GW (G₀W₀@LDA) predicts that 1T-HfS₂ (uniaxially strained by -4.5% along [112̄0], zero transverse strain) has a computed minimum direct band gap of 2.452 eV. evGW0@r2SCAN predicts that trigonal InKO₈W₂ (space group #164) (with the lattice vectors of RbInW₂O₈) has a computed minimum direct band gap of 7.064 eV. hybrid DFT (HSE06) predicts that TiSi3C4 (space group P-4m2) has a computed minimum direct band gap of 2.216 eV. HSE12s predicts that SrBi2ZrO6 (space group R3) (at 8 GPa) has a computed minimum direct band gap of 4.261 eV. hybrid DFT (HSE06) gives inverse perovskite Ca₃OSn (uniaxially strained by -4.5% along [111], zero transverse strain) a computed minimum direct band gap of 0.317 eV, an E_strained − E_unstrained of 20.51 meV per atom and a uniaxial stress (+ tensile, − compressive) of -6.804 GPa. DD-RSH-CAM gives orthorhombic Al₃As₂Sb (space group #44) a computed minimum direct band gap of 1.744 eV. B3PW91 gives tetragonal ordered LiIn₀.₅Ga₀.₅O₂ (space group #82) a computed minimum direct band gap of 4.212 eV. hybrid DFT (HSE06) predicts that trigonal In₂N₆Sc₃Y (space group #156) ((101̄0) plane strained biaxially by +4.5%) has a computed minimum direct band gap of 1.898 eV, an E_strained − E_unstrained of 58.55 meV per atom and a direction-averaged in-plane stress σ_ip (positive for tension) of 15.55 GPa.